First-principles data

crystal & symmetry & theory & cell volume per atom [Å³ per atom] \\
\hline
Hf3Al2B4 & No. 155 & PET-OMAD-S (machine-learned potential) & 12 \\